Crystal, Space group, Functional, Remark, Mixing enthalpy with respect to R-3c YAlO3 and R-3c ScAlO3 [meV atom⁻¹]
Al2 O6 Sc1 Y1, "R32, No. 155", r²SCAN, doubtful: the cell and its end members may not have kept one structure, 15.20